First-principles data

compound	space group	functional	compression modulus [GPa]
TlInO2(OH)2	Pm	r2SCAN meta-GGA	117